DFT results

We ran LDA on TaSn₃SSe₇ (P3m1) (remark: doubtful: it includes the strain energy of another functional's geometry) and found that its formation energy is -0.43 eV/atom.

We ran r2SCAN on the magnesium silver zinc sulfide MgAgZn₂S₄ (Ama2) and found that its formation energy is -0.84 eV/atom.

We ran optB88-vdW on Sb₂STe₂ (Cm) (remark: doubtful: it includes the strain energy of another functional's geometry) and found that its formation energy is -0.14 eV/atom.

We ran PBEsol+SOC on CuPo (F-43m) and found that its formation energy is 0.27 eV/atom.

When MgAt₂ (I4̄2d) is calculated with HSE06, the formation energy is -1.30 eV/atom.

We ran rev-vdW-DF2 on Hf₂ReS₅Te (Cm) and found that its formation energy is -1.11 eV/atom.

We ran SevenNet-l3i5 (machine-learned potential) on Sb2S2Te (I4/mmm) and found that its formation energy is -0.01 eV/atom.

We ran HSE06 on Al₃B₅P₅As₃ (P3m1) (remark: doubtful: it includes the strain energy of another functional's geometry) and found that its formation energy is -0.19 eV/atom.

We ran MACE-MPA-0 (machine-learned potential) on Sb₃Se₃O (P6₃/m) and found that its formation energy is -0.49 eV/atom.

We ran r2SCAN+SOC on Ca₂ZnSn₂ intermetallic (C2/m) and found that its formation energy is -0.62 eV/atom.

We ran rVV10 on NbMo4PtAl2 (Pm) and found that its formation energy is -0.22 eV/atom.

When UCd₂P₂O₁₀ (C2/m) is calculated with HSE06, the formation energy is -2.38 eV/atom.